Compound  Symmetry  System  Functional  Remark  Theoretical band gap [eV]
Pt3Ti3GeSi2  P-62m, No. 189  -  DFT (PBE)  -  0.0
Sn2Ni5Pd  Pmm2, No. 25  shear strain of +4.5% between the [100] and [010] directions  DFT (PBE)  -  0.0
AlGaIn2S6  R3, No. 146  under 1 GPa  HSE06@PBE  -  1.7
B2AlSb3  Imm2, No. 44  -  DFT (PBEsol)  doubtful: the gap is so narrow that the bands may be crossed or inverted  0.1